Computed values

[HSE06 hybrid DFT] BaCu2O4 (Fmmm), temperature: 300: κ_L,c (300 K, BTE, HSE06) = 25.27 W/(m·K)